Simulation summary

formula; space group; case; functional; remark; ¹⁷O Fermi contact term [MHz]; ¹⁷O dipolar hyperfine coupling T (A∥ = a_iso + 2T) [MHz]; eQV_zz/h at the ¹⁷O nucleus [MHz]; N↑ − N↓ in the atom's Voronoi cell [electrons]
alpha-quartz silicon dioxide; P3221, no. 154; Tc at the Si position, charge +2, spin 1/2, about C2 symmetry, nucleus: O with 2 Si at 1.58 to 1.63 Å, 4.1 Å from the atom with the most spin, mean of 2 alike; PBEsol on HSE06 geometries; -; -0.87; -1.14; -5.23; 0.006
ferroelectric orthorhombic hafnium dioxide; -; C at the O position, charge +1, spin 1/2, on the O site with 4 Hf at a mean 2.18 Å, about C1 symmetry, nucleus: O with 3 Hf at 2.04 to 2.22 Å, 2.56 Å from the atom with the most spin; PBEsol on HSE06 geometries; the electron may be partly the host's own; -16.9; -6.90; 1.66; 0.048